First-principles data

Lu$_{2}$AlNbO$_{7}$ [Cm], neutral Nb$_{i}$, 33-atom host supercell | vdW-DF2 | theoretical maximum gap around the Fermi energy 2.793 eV | theoretical HOMO-LUMO energy gap ΔE$_{HL}$ 0.525 eV
Ti$_{6}$RuCu$_{5}$ [Cmm2] | r2SCAN meta-GGA | average volume per atom 14.3 A^3/atom
Mg$_{3}$Ga$_{2}$Al [Ibam] | PET-OMat-S (machine-learned potential) | lowest Γ-point phonon frequency excluding acoustic modes (imaginary reported as negative) 79.76 1/cm
IrPTe (010) surface [Pmn2$_{1}$], 4.9 Å thick film | sX-LDA (remark: doubtful: it includes the strain energy of another functional's geometry) | surface energy 1.50 J m-2